{"formula": "the reaction CH2C(O)CHC(CH)O* → CH2C(O)CHCO* + CH* on Pt(111)", "xc": "rev-vdW-DF2", "transition-state C–C bond length for the bond being broken [angstrom]": 1.84, "abs(ν_imag) at the TS, rigid slab [cm^-1]": 512, "q_Bader(ads) at the TS [e]": -0.44, "zero-point energy contribution to the forward activation barrier [eV]": -0.10}
{"formula": "h-boron nitride", "sg": "P63/mmc", "case": "C_N–O_N pair, at the measured lattice, charge 0, atom: B with 1 C at 1.43 Å, 1 N at 1.43 Å and 1 O at 1.54 Å, 1.4 Å from the defect", "xc": "r²SCAN ΔSCF", "remark": "such values missed their lab check, which had only other elements", "B 1s core-level binding energy shift from the defect-free crystal [eV]": -0.65, "B 1s BE shift due to initial-state effects, relative to the perfect lattice [eV]": -0.32, "ΔE_B(B 1s) due to final-state effects (vs. the pristine host) [eV]": -0.33}
{"formula": "MoS2", "case": "recoiling S atom, 2H polytype, bonded to 3 Mo, 150-atom cell at 0 K, at r2SCAN+rVV10's lattice, kicked along [-1 0.04 0.96 0.42], 4° from pointing at a bonded neighbour, on a line that passes 0.2 Å from the Mo atom 2.4 Å ahead, one trajectory after a recoil of 24.8 eV", "xc": "r²SCAN molecular dynamics", "displacement of the primary knock-on atom from its lattice site at 444.49 fs [angstrom]": 5.75, "displacement of the primary knock-on atom from its lattice site at 663.24 fs [angstrom]": 5.27}
{"formula": "a bilayer of GaSe-type Ga2SSe (S-Ga-Ga-Se from the bottom) on GaS sliding from AbbA BaaB to AbbA CbbC stacking", "case": "sites lettered from the bottom, anions in capitals, strained to a common lattice", "xc": "r²SCAN+rVV10", "remark": "not checked against measurements; the shear stress is rough", "peak interlayer shear stress (out of AbbA BaaB stacking) [MPa]": 294}